Computed values

gaseous NbF4(NEtMe); PBE0-D3(BJ); closest Nb-F separation between the central atom and its ligands: 1.863 Å; maximum Nb-F distance between the central atom and its ligands: 1.885 Å; d(Nb-N), centre to ligand: 1.907 Å; intrinsic atomic orbital (IAO) charge of the central Nb atom: 2.02 e; net atomic charge of the central niobium atom by Bader partitioning: 2.95 e
gaseous NbF4(OMe); PBE0-D3(BJ); closest Nb-F separation between the central atom and its ligands: 1.848 Å; maximum Nb-F distance between the central atom and its ligands: 1.877 Å; d(Nb-O), centre to ligand: 1.845 Å; intrinsic atomic orbital (IAO) charge of the central Nb atom: 2.10 e; net atomic charge of the central niobium atom by Bader partitioning: 3.05 e
gaseous NbF3Cl2, name: dichlorotrifluoroniobium; ωB97X-D3(BJ); shortest distance from the central niobium atom to a ligand fluorine atom: 1.835 Å; longest center-to-ligand Nb–F distance: 1.864 Å; distance between the central Nb atom and a coordinating Cl atom: 2.254 Å; Cl-Nb-Cl bond angle: 116 deg; Cl-Nb-F bond angle (min.): 91 deg; maximum Cl-Nb-F angle: 122 deg
gaseous NbF5(C2H4), name: (ethylene)pentafluoroniobium; ωB97X-D3(BJ); shortest distance from the central niobium atom to a ligand fluorine atom: 1.827 Å; longest center-to-ligand Nb–F distance: 1.863 Å; distance between the central Nb atom and a coordinating C atom: 2.869 Å; smallest C2H4-Nb-F angle: 76 degrees; largest C2H4-Nb-F angle: 180 degrees; minimum F-Nb-F angle: 88 deg
gaseous NbF5(PH3); PBE0-D3(BJ); closest Nb-F separation between the central atom and its ligands: 1.836 Å; maximum Nb-F distance between the central atom and its ligands: 1.868 Å; d(Nb-P), centre to ligand: 2.816 Å; intrinsic atomic orbital (IAO) charge of the central Nb atom: 2.10 e; net atomic charge of the central niobium atom by Bader partitioning: 3.08 e